First-principles data

| crystal | symmetry | system | functional | remark | result |
|---|---|---|---|---|---|
| the reaction Mo(PhEt)2* + O* → Mo(PhEt)* + cyclo[C(CH2CH3)(O)CHCHCHCHCH]* on Mo(110) | - | PhEt: ethylbenzene | RPBE//rev-vdW-DF2 | this method puts whole depositions too far uphill | Δ_rE for separately adsorbed species -0.71 eV |
| Be/O co-substituted wurtzite Al₀.₆₇Sc₀.₃₃N (8.33% of cation sites Be, 8.33% of anion sites O) | - | stress-free, one quasi-random Al28Sc16Be4N44O4 cell | PBEsol | - | longitudinal sound velocity v_33^D 8.06 km/s |
| monoclinic HfO2 | P21/c | Fe on Hf's site, charge -2, spin 2, about C1 symmetry, nucleus: O with 3 Hf at 2.09 to 2.15 Å, 2.45 Å from the atom with the most spin | HSE06 | - | ¹⁷O hyperfine coupling (A_xx + A_yy + A_zz)/3 -4.94 MHz; ¹⁷O dipolar hyperfine coupling T (A∥ = a_iso + 2T) -1.36 MHz; ¹⁷O nuclear quadrupole coupling e²Qq/h 1.52 MHz; EFG asymmetry parameter η 0.52; atomic spin population (Voronoi partitioning) 0.023 electrons; integrated s spin density inside the atomic PAW sphere 0.002 electrons |
| an isolated pair of neutral Ti and Hf atoms | - | lowest electronic state found, relative to the separate atoms | scalar-relativistic r2SCAN | not checked against measurements; r2SCAN's free Ti atom has a configuration that isn't the lowest in CCSD(T); lacks spin-orbit coupling, which matters here | two-body interaction energy at 1.6 Å separation 4.490 eV; two-body interaction energy at 1.8 Å separation -0.149 eV; two-body interaction energy at 2 Å separation -1.579 eV |
| freestanding (011)-oriented ZrO₂ thin film 8 cation layers thick, cut from the ferroelectric orthorhombic Pca2_1 phase | - | polar axis c, with 1 H2O taken up on each face per 38 Å² cell | PBEsol on r2SCAN+rVV10 geometries | not checked against measurements; it may have no barrier to the lower form; sensitive to the arrangement of H; only metastable | vacuum-level shift on going from the negatively to the positively polarised face -1.75 eV |
| bare (100)-oriented silicon surface with asymmetric dimers in a primitive (2×2) pattern | - | Ge atom (in Cl2Ge; bonded to 2 Cl, and to Si of the surface) of reacted GeCl4 (split into Cl2Ge (on Si) and 2 × Cl (on Si)), coverage 0.85 per nm² | r2SCAN on r2SCAN+rVV10 geometries | other products may be lower; less sure, as electrons probably drifted into a level that the hole pulls down | QTAIM charge of Ge in the presence of the core hole, including the hole's charge 0.52 e; Bader electrons gained by the adsorbate upon core-hole creation (overestimates the charge transfer) 0.85 |
| non-polar orthorhombic (Pbcn) HfO2 with Al on 6.25% of the cation sites and compensating vacancies on 1.56% of the O sites, with the dopants filling adjacent cation planes in turn, normal to the polar phase's c axis | - | stress-free, Hf30Al2O63 cell | HSE06 on r2SCAN+rVV10 geometries | not checked against measurements | HOMO energy relative to the polar Pca2_1 phase, anion-aligned -0.31 eV; conduction band minimum relative to that of the polar Pca21 phase (aligned at the anions) -0.37 eV |
| O vacancy in amorphous In–Zn–O with a cation ratio In:Zn of 1:2 | - | mean over 9 sites with 2 In + 2 Zn around the O site | HSE06 | a learned potential made the glass; not checked against measurements; the RPA puts such levels lower in energy; leaves out sites that trap nothing; some of its traps are shallow in r2SCAN, and may ionise in a larger cell | CTL (+2/0) depth from the CBM, including any downhill hop at each charge -0.51 eV |
| one Ta atom on a free-standing h-BN monolayer with a four-atom vacancy (one B atom plus its three nearest neighbors removed) | - | where it lands, in a periodic sheet of 68 atoms | r2SCAN+rVV10 | - | energy of the highest occupied state referenced to the atom-side vacuum level -3.85 eV; lowest unoccupied eigenvalue aligned to the electrostatic vacuum potential on the atom's side -2.56 eV |
| Ru (0001), bare | - | reaction APTES → Si(OEt)2(C3H8N)* + OEt* (APTES = (3-aminopropyl)triethoxysilane), 1.01 nm² cell | rev-vdW-DF2//r2SCAN+rVV10 | not checked against measurements | adsorbed-product state energy with respect to the isolated reactants -2.53 eV |
| H at an interstitial site in amorphous In-Ga-Zn oxide (In:Ga:Zn = 10:1:1 at. ratio) | - | - | r2SCAN | a learned potential made the glass; not checked against measurements; leaves out levels buried in the valence band; some of its traps are shallow in r2SCAN, and may ionise in a larger cell | standard deviation over sites of the filled Kohn-Sham defect level (charge -1, as a hydroxyl beside two trapped electrons) 0.28 eV |
| gas-phase reaction ZnMe(O2CH) → ZnMe + O2CH | - | - | a collision-limit estimate on PBE0-D3(BJ) | not checked against measurements | log10 of the upper-bound first-order rate constant (s⁻¹) in the high-pressure limit at 200 °C -28.3; log10 of the upper-bound first-order rate constant (s⁻¹) in the high-pressure limit at 300 °C -20.1; log10 of the upper-bound first-order rate constant (s⁻¹) in the high-pressure limit at 400 °C -14.4 |
| a shorted capacitor of polar (Pca21) Hf0.5Zr0.5O2 (001) between Ti-ended TiN(111) electrodes | - | 8 cation planes thick, ordered alloy, rock-salt TiN strained to fit the film, abrupt single-domain model, polarization counted from cubic fluorite, with 1/6 O removed for each outermost cation at its top interface, polarized away from the top interface | TASK on r2SCAN+rVV10 geometries | not checked against measurements; the film became distorted at an interface | out-of-plane E-field in the film (negative if depolarizing) -2.3 MV/cm |
| 4H-carborundum | P6₃mc | nearest-neighbor C_Si–V_Si pair, 4H polytype, charge -1, spin 3/2, on the hexagonal site of Si and the quasi-cubic site of Si, about Cs symmetry, nucleus: C with 3 Si at 1.82 to 1.84 Å, 3.41 Å from the atom with the most spin, mean of 2 alike | PBEsol on HSE06 geometries | - | ¹³C Fermi contact term a 33.6 MHz; ¹³C anisotropic hyperfine parameter b (A∥ = a + 2b) 14.6 MHz; atomic spin population (Voronoi partitioning) 0.517 electrons |
| gaseous Zr(SH) | - | name: (sulfanyl)zirconium | ωB97M-V//ωB97X-D3(BJ) | a ground state's spin is unsure; spin-contaminated; the neutral has a lower form | energy change on anion relaxation after vertical electron attachment (with structural rearrangement) -1.52 eV |
| monoclinic Nb6C5 | C2/m | - | optB88-vdW//rev-vdW-DF2 | not checked against measurements | ΔH_f(298 K), harmonic approximation -0.680 eV atom⁻¹ |
| boron nitride | F-43m | point defect Cl_N, charge +2, no free-carrier scattering, 1e20 defects/cm³ | r2SCAN + T-matrix and Boltzmann transport | this method missed its lab check on dopants that give free carriers; the defect's scattering is probably a little low | lattice thermal conductivity at 300 K with defect scattering from force-constant changes only 601 W/m-K |
| isolated neutral Ne–Ru atom pair | - | lowest electronic state found, the interaction energy over the bare nuclei's repulsion | scalar-relativistic r2SCAN | not checked against measurements | φ(r = 0.5 Å) 0.0693; φ(r = 0.6 Å) 0.0452; φ(r = 0.7 Å) 0.0302; φ(r = 0.8 Å) 0.0211; φ(r = 0.9 Å) 0.0152; φ(r = 1 Å) 0.0109 |
| elemental tantalum | Im-3m | point defect Pᵢ | PBEsol + defect scattering theory | - | residual resistivity increase per at.% of defects, dilute limit 8.10 μΩ cm per at.% |
| the reaction Ru(CH3)Cl(CO)3* → RuCl(CO)3* + CH3* on Al-terminated RuAl(100) | - | - | harmonic transition-state theory on rev-vdW-DF2 | this method missed its lab check on barriers; no saddle, as the path falls straight to the products | log10 of the forward rate constant in s⁻¹ at 200 °C 10.2; log10 of the forward rate constant in s⁻¹ at 300 °C 10.7; log10 of the forward rate constant in s⁻¹ at 400 °C 11.1; log10 of the backward rate constant in site⁻¹ s⁻¹ at 300 °C and unit coverages 1.9 |
| oxygen-vacancy–nitrogen complex near the interface of an amorphous Al₂O₃ film on amorphous In₃GaZn₂O₈ | - | 0.4 Å into the amorphous Al2O3 from interface 1 | HSE06 | one site in one model | total spin magnetization in charge state 0 1 μB; shortest bond length of the N atom, to Al, charge state 0 1.84 Å; Q(N) from IAO analysis, charge state 0 -0.78 e; largest Hirshfeld-projected spin on any one atom, an N atom, charge state 0 0.72 μB |
| zinc blende Si₀.₅Ge₀.₅ | - | nearest-neighbor B_Ge–Hᵢ pair, an ordered alloy, charge -1, spin 1/2, about C3v symmetry, nucleus: Ge with 4 Si at 2.40 to 2.41 Å, 5.87 Å from the atom with the most spin, mean of 3 alike | r2SCAN on HSE06 geometries | this charge is never the stable one; probably depends on the cell's size; the isotropic part lacks core polarization | a_iso(⁷³Ge) -20.3 MHz; b(⁷³Ge) (hyperfine tensor with A∥ = a + 2b) -0.50 MHz |
| aqueous conversion of [Hf(C2H3O2)(OH)(H2O)4]²⁺ (pentagonal bipyramidal, singlet, ligand bound by 2 carboxyl O) to [Hf(C2H3O2)(OH)(H2O)5]²⁺ (pentagonal bipyramidal, singlet, ligand bound by 1 carboxyl O) | - | balanced by liquid water; ligand, in any protonation state: acetate | r2SCAN-D4/SMD//B3LYP-D4 with no outer waters | not checked against measurements | ΔG° at 25 °C 12.7 kJ/mol |
| tetragonal (P42/nmc) ZrO2 with Y on 9.38% of the cation sites and V on 9.38% of the cation sites | - | stress-free, one quasi-random Zr26Y3V3O64 cell | PBEsol | not checked against measurements | short lattice constant of the pseudocubic cell 5.084 Å; median of the three pseudocubic lattice parameters 5.112 Å; longest pseudocubic lattice parameter 5.180 Å |
| PtAl | P2₁3 | 0.2 at.% excess Al | PBEsol + dilute-defect thermodynamics | the same calculation in r2SCAN missed its lab check on diffusion in compounds | E_a,eff(V_Al, 300 °C), formation plus migration 4.06 eV; E_a,eff(V_Pt, 300 °C), formation plus migration 2.79 eV; apparent diffusion activation energy at 300 °C, Al antisite–vacancy complex mechanism, formation plus migration 2.79 eV; apparent diffusion activation energy at 300 °C, Pt antisite–vacancy complex mechanism, formation plus migration 7.78 eV; apparent activation energy for interstitial-mediated diffusion at 300 °C, Al interstitial, formation plus migration 4.00 eV; apparent activation energy for interstitial-mediated diffusion at 300 °C, Pt interstitial, formation plus migration 6.19 eV |
| a-InGaZnO (In:Ga:Zn = 2:1:3) | - | O atom (bonded to 2 In and 2 Zn; to 2 In and 1 Zn without the defect; 3.80 Å from the defect) at an O vacancy (charge 0; the missing O was bonded to 2 In and 2 Zn; nearest metals Zn at 1.6 Å, In at 1.7 Å, In at 2.4 Å, Zn at 2.4 Å and Zn at 3.7 Å) | r2SCAN | such values missed their lab check; a learned potential made the glass; the sign means little, as η is near 1 | ¹⁷O QCC (C_Q) 3.32 MHz; EFG asymmetry parameter η 0.93 |
| beta-trisilicon tetranitride | - | point defect Ge_N, charge -1, on the N site with 3 Si at 1.73 to 1.74 Å, atom: Si with 3 N at 1.75 to 1.77 Å and 1 Ge at 2.21 Å, 1.8 Å from the defect | HSE06 ΔSCF on r2SCAN geometries | such values missed their lab check; the frozen core may make Si's shifts 10 to 20% too large | ΔBE(Si 2p) vs. defect-free bulk -1.85 eV |
| Si-Si bond cleavage in Si(SiH₃)(OH)₂-SiH₃ (a cluster model of silicon) by HF₂⁻ in aqueous solution | - | 3 further explicit waters, etchant at 1 mol/L, associative path | ωB97M-V/SMD//B3LYP-D4 | this method missed its lab check; the change with temperature is unreliable | effective activation Gibbs energy at 80 °C (maximum rise above the lowest preceding minimum, reactants included) 57.6 kJ/mol; log10 of the Eyring rate constant per bond (s⁻¹) at 80 °C and 1 M etchant 4.3 |
| gas-phase dissociative ionization e⁻ + Mo(NtBu)2(NMe2)2 → Mo(NtBu)(NMe2)2⁺ + NtBu + 2 e⁻ | - | - | ωB97M-V//ωB97X-D3(BJ) | not checked against measurements | thermodynamic energy threshold E_thr at 0 K 10.37 eV |
| a-InGaZnO (In:Ga:Zn = 1:3:2) | - | O atom (bonded to 3 Ga; 1.94 Å from the defect) at interstitial H (charge -1; as a hydroxyl; nearest metals Ga at 2.3 Å, Zn at 2.5 Å, Ga at 2.8 Å, Zn at 2.8 Å and Ga at 2.9 Å) | HSE06 on r2SCAN geometries | such values missed their lab check; a learned potential made the glass; metals trap two of the electrons, and in HSE06 such forms are almost never as stable as charge +1; the sign means little, as η is near 1 | ¹⁷O QCC (C_Q) 4.27 MHz |
| gaseous Ni(CO)2(thf)⁻ | - | doublet, in loosely held pieces, anion of: dicarbonyl(tetrahydrofuran)nickel | ωB97X-D3(BJ) | - | Hirshfeld atomic charge of Ni -0.25 e; unpaired spin population on nickel from Hirshfeld analysis 0.03 |
| reduced-density amorphous InGaZnO₄ (ρ = 5.53 g cm⁻³) | - | O atom (bonded to 1 Ga and 2 Zn; to 1 Ga and 3 Zn without the defect; 3.32 Å from the defect) at interstitial H (charge +1; as a hydroxyl; nearest metals In at 2.5 Å, Zn at 2.6 Å, In at 2.6 Å, Zn at 2.7 Å and Ga at 2.9 Å) | LAK on r2SCAN geometries | such values missed their lab check; a learned potential made the glass; includes a lasting rearrangement of the glass | ¹⁷O QCC (C_Q) 4.04 MHz |